compound & symmetry & case & method & theoretical band gap [eV] & observed \\
\hline
geikielite (MgTiO$_{3}$) & R-3, #148 & uniaxial strain ε = -3.6% along [1-100] & HSE06 & 5.19 & unstrained MgTiO3 (R-3): band gap = 3.7 eV (298 K) \\